Simulation summary

Crystal, Space group, Method, Result, observed
MgErRbBr6, #149, r2SCAN+rVV10, heat of formation -1.94 eV atom⁻¹, -
GaInCdGeN4, #7, r2SCANh, volume per atom 13.1 Å³ per atom, -
RuFeSi3, #14, r2SCAN, incompressibility 205 GPa, -
indium(II) telluride, #194, r2SCAN+rVV10, mass per unit volume 5.58 g/cc; energy above the convex hull of competing phases -40 meV atom⁻¹; cohesive energy 2.99 eV atom⁻¹, InTe (I4/mcm): density 6.29 g/cm³ (298 K)